| crystal | symmetry | system | functional | remark | result |
|---|---|---|---|---|---|
| wurtzite GaN | P63mc | Zn on Ga's site next to interstitial Be, charge +1 | r2SCAN meta-GGA | - | Bader charge of N (mean over 2 atoms 1.6 Å from the defect's centre) -1.84 e; Bader charge of N (one atom 2.5 Å from the defect's centre) -1.59 e; Bader charge of N (one atom 2.7 Å from the defect's centre) -1.59 e; Bader charge of N (one atom 2.8 Å from the defect's centre) -1.82 e; Bader charge of Ga (mean over 2 atoms 2.8 Å from the defect's centre) 1.58 e; Bader charge of Ga (mean over 2 atoms 2.9 Å from the defect's centre) 1.60 e |
| MoS2 multilayer of 6 layers in the AbA BcB CaC BcB CaC BcB stacking order | - | sites lettered from the bottom, anions in capitals | HSE06 on r2SCAN+rVV10 geometries | not checked against measurements | valence band maximum relative to the vacuum above (at Γ) -5.715 eV; share of the valence band maximum on layer 1 from the bottom 2 %; share of the valence band maximum on layer 2 from the bottom 14 %; share of the valence band maximum on layer 3 from the bottom 31 %; share of the valence band maximum on layer 4 from the bottom 30 %; share of the valence band maximum on layer 5 from the bottom 19 % |
| N vacancy near the interface of SiO2 on polar Al0.25Ga0.75N surfaces | - | 5.8 Å into the Al0.25Ga0.75N from interface 2, the N face, (000-1), of Al0.25Ga0.75N against SiO2, at a site bonded to 2 Al + 2 Ga | HISS | one site in one model; includes a wider rearrangement of the stack; the same calculation in HSE06 missed its lab check | effective correlation energy U (charge +1) 2.69 eV; effective correlation energy U (charge 0) 0.12 eV |
| pentatitanium trisilicide | P63/mcm | vacancy-assisted Os migration, on Ti's site, paired with a vacancy of Ti | r2SCAN meta-GGA | - | magnetic moment of Os (in the lowest state) 0.02 μB; relaxation volume (in the lowest state) -12.7 Å³; shortest Os-Si distance (in the lowest state) 2.50 Å; shortest Os-Ti distance (in the lowest state) 2.56 Å |